Simulation summary

Calculations on Si on Ga's site near the interface of amorphous HfO2 on amorphous InGa3Zn2O8 (3.0 Å into the amorphous InGa3Zn2O8 from interface 1) with r2SCAN meta-GGA (remark: one site in one model; shallow levels aren't counted) yield a stable charge state q for any EF in the a-InGa3Zn2O8 gap of 1 e.